At the GFN1-xTB (tight binding) level, In3PAs2 (Pm) (Pm order with 50% unlike pairs) shows a ΔE relative to the Pm ordered structure (44% unlike pairs) of -1.386 meV per atom.